Simulation summary

We ran PBEsol ΔSCF on r²SCAN geometries on an Al–N defect pair (AlMg–NO) in rock-salt magnesium monoxide (charge 0, atom: Mg with 1 N at 2.07 Å and 5 O at 2.11 to 2.14 Å, 2.1 Å from the defect) (remark: such values missed their lab check, which had only other elements; the frozen core may make Mg's shifts 10 to 20% too large) and found that its Mg 2p core-level shift relative to the perfect crystal is -0.50 eV. When a Mg–Sn defect pair (MgHf–SnHf) in monoclinic hafnium(IV) oxide in #14 (charge -2, atom: Mg with 7 O at 2.01 to 2.51 Å, part of the defect) is calculated with HSE06 ΔSCF on r²SCAN geometries (remark: such values missed their lab check, which had only other elements; the frozen core may make Mg's shifts 10 to 20% too large), the Mg 2p BE shift referenced to the magnesium-on-hafnium defect with charge -2 is 0.02 eV. We ran r²SCAN ΔSCF on Cl on C's site next to Mg on Si's site in 4H-SiC in P63mc (4H polytype, charge -1, on the C site with 4 Si at 1.88 to 1.90 Å and the Si site with 4 C at 1.88 to 1.89 Å, atom: Mg with 3 C at 2.02 to 2.03 Å and 1 Cl at 2.30 Å, part of the defect) (remark: such values missed their lab check, which had only other elements; the frozen core may make Mg's shifts 10 to 20% too large) and found that its Mg 2p BE shift referenced to the magnesium-on-silicon defect with charge -2 is 1.20 eV, its initial-state contribution to the Mg 2p core-level shift relative to substitutional Mg on the Si site in charge state -2 is 1.18 eV and its final-state screening term in ΔE_B(Mg 2p) relative to Mg_Si(q = -2) is 0.02 eV.